r²SCAN predicts that InGa3N4 (P3m1) has a NLO coefficient d_powder of 8.88 pm/V, a largest nonlinear optical coefficient d with fundamental and second harmonic polarised in the same direction of 13.4 pm/V and a Miller's delta of 0.066 pm/V.

r2SCAN+U gives tetragonal CoMnTeO₆ (P4₂nm) a square root of the c-axis mean-square displacement (MSD) of O at 298 K of 0.063 Å and a √⟨u_⊥c²⟩ of O at 298 K of 0.076 Å.

r²SCAN gives monoclinic BiWSbO₆ (C2) a mean longitudinal optical phonon energy of 55 meV.

r²SCAN predicts that monoclinic Ca₅Si₂N₆ (C2/m) (at a temperature of 300 K) has a phonon thermal conductivity in the a direction inside one 100 nm grain of 2.2 W/(m K), a grain-interior phonon thermal conductivity parallel to b at 100 nm grain size of 1.5 W/(m K) and a lattice thermal conductivity κL of an individual 100 nm crystallite along the c axis of 1.8 W/(m K).

r²SCAN predicts that triclinic TmWO₄Cl (P1̄) (remark: without LO-TO splitting) has a highest-frequency Γ mode without LO–TO splitting of 1004 cm⁻¹.

r²SCAN predicts that tetragonal Cu₄ZrSe₄ (copper zirconium selenide) (I4̄2m) has a Raman shift of the strongest line of 251 cm⁻¹, an integrated intensity of the strongest Raman line as a percentage of the total of 43, a scattering efficiency of the most intense Raman band of 5600 ×10⁻⁹ per cm per sr, a total Raman scattering efficiency S of 13000 ×10⁻⁹ per cm per sr and an average ion-clamped dielectric constant of 8.63.

r²SCAN gives NiAs-type nickel bismuthide (P6₃/mmc) a maximum phonon energy of 26 meV.

r2SCAN+U gives monoclinic Y₂MnF₈ (yttrium manganese fluoride) (C2/m) (at a temperature of 300 K) a phonon thermal conductivity in the a direction inside one 100 nm grain of 1.9 W/(m K), a grain-interior phonon thermal conductivity parallel to b at 100 nm grain size of 3.4 W/(m K) and a lattice thermal conductivity κL of an individual 100 nm crystallite along the c axis of 2.2 W/(m K).

r²SCAN gives rock-salt rubidium fluoride (Fm3̄m) a hull distance of 0.0 meV atom⁻¹, an atomization energy per atom of 3.68 eV/atom and a ρ of 3.88 g/cm³. Experiment gives it a cohesive energy of 717 kJ/mol (heats of formation) and a density of 3.74 g/cm³ (rock-salt).

r2SCAN and r2SCAN+rVV10 gives orthorhombic K₂AgSb (potassium silver antimonide) (Cmcm) an ion-clamped dielectric constant of 6.57, an ionic dielectric constant of 3.83, an index of refraction of 2.56, a birefringence Δn of 0.532, a reflectance R (hν < Eg) of 0.192 and an electronic part of the polarisability (αel) of 20.7 Å³ per formula unit.

r²SCAN predicts that rhombohedral LiBa₃SbO₆ (R3̄c) has a max. phonon frequency of 641 cm⁻¹, a highest LO phonon frequency at Γ of 634 cm⁻¹, a centroid of the phonon DOS of 267 cm⁻¹, a Debye temperature from the mean phonon frequency of 512 K, a maximum phonon gap of 26 cm⁻¹ and a zero-point vibrational energy of 49.6 meV atom⁻¹.

r2SCAN + spin-orbit coupling gives electrons as charge carriers in rhombohedral TlTmS₂ (thallium thulium sulfide) (R3̄m) a thermoelectric power at 300 K and a carrier density of 1e+18 cm⁻³ of -592 uV/K, a thermoelectric power at 300 K and a carrier density of 1e+19 cm⁻³ of -394 uV/K, a thermoelectric power at 300 K and a carrier density of 1e+20 cm⁻³ of -203 uV/K and a thermoelectric power at 300 K and a carrier density of 1e+21 cm⁻³ of -59 uV/K.

r²SCAN gives breyite (CaSiO3) (P-1) (at 300 K) a size of cubic forces relative to harmonic forces in per cent for classical thermal motion of 14, a 100 × τ_4ph⁻¹/τ_total⁻¹ for heat-carrying modes of 7 and a percentage of lattice thermal conductivity from wave-like tunnelling of 17.

r²SCAN predicts that Dy2S3 (Pnma) (at 300 K) has a size of cubic forces relative to harmonic forces in per cent for classical thermal motion of 15, a 100 × τ_4ph⁻¹/τ_total⁻¹ for heat-carrying modes of 5 and a percentage of lattice thermal conductivity from wave-like tunnelling of 6.

HSE06 + spin-orbit coupling predicts that electrons as charge carriers in orthorhombic CsCdAuS₂ (cesium cadmium gold sulfide) (Cmme) has a thermoelectric power at 300 K and a carrier density of 1e+18 cm⁻³ of -451 uV/K, a thermoelectric power at 300 K and a carrier density of 1e+19 cm⁻³ of -261 uV/K, a thermoelectric power at 300 K and a carrier density of 1e+20 cm⁻³ of -101 uV/K and a thermoelectric power at 300 K and a carrier density of 1e+21 cm⁻³ of -27 uV/K.

r2SCAN+rVV10 gives Sr3Si2As4 (C2/c) a mean Sr on-site force constant of 71 N/m, a mean Si on-site force constant of 194 N/m and a mean As on-site force constant of 119 N/m.